Crystal	Symmetry	Method	Effective mass of holes in the b direction [mₑ]	a-axis hole mass m_h,a [mₑ]
Ca2MnTaO6	P21/c	r2SCAN+U	0.61	0.67